[DFT-PBE] CuPt-type Ga2AsSb (remark: doubtful): density = 5.191 g/cc
[DFT-PBEsol] TiNbSi2 (space group No. 65), using the HfTiSi2 cell parameters: ⟨d_NN⟩ = 2.651 Å, ⟨d⟩ from the Nb site to its 12 NNs = 2.842 Å
[DFT-PBE] indium monoselenide, two-dimensional (2D) nanosheet: valence band maximum below the vacuum level = 5.9 eV
[PBE0@PBE] rutile hafnium oxide: calculated bandgap = 6.7 eV [observed: HfO2 (phase not stated): band gap = 5.6 eV]
[DFT-r2SCAN] RbTe2Se6 (space group No. 166), under 1 GPa pressure: V/N = 34 Å3/atom
[DFT-r2SCAN] Ga2AlP3 (space group No. 156): Θ_D (elastic) = 480.6 K
[mBJ] Zn3CaO4 (space group No. 38), (010) plane strained biaxially by -1%: calculated minimum direct energy gap = 3.167 eV
[DFT-r2SCAN] Ni3CoSi8 (space group No. 221), (001) in-plane biaxial strain of +1%, no out-of-plane cell relaxation (remark: doubtful): density of states within about 0.4 eV of the Fermi energy = 0.149 states/eV per atom
[DFT-PBE] Mo4Ti4C5 (space group No. 8), (010) plane strained biaxially by +2%: maximum distance from C to its first-shell neighbors = 2.214 Å, out-of-plane strain normal to (010) = -1.214 %
[RPBE+D3] CuMgCaO3 (space group No. 44) (remark: doubtful: it includes the strain energy of another functional's geometry): formation energy = -1.8 eV/atom
[MACE-MPA-0 (machine-learned potential)] NiAg2Zn (space group P4/mmm) (remark: without LO-TO splitting): maximum zone-center phonon frequency (no LO-TO splitting) = 186 cm^-1
[DFT-PBE] Sb3AsS3 (space group No. 160) (remark: doubtful: it includes the strain energy of another functional's geometry): formation energy = -0.1 eV/atom